Simulation summary

LiAgCO3 [P21]
functional: DFT (PBEsol)
mean distance from Ag to its 3 nearest neighbours: 2.286 Å
mean distance from Li to its 3 nearest neighbours: 1.949 Å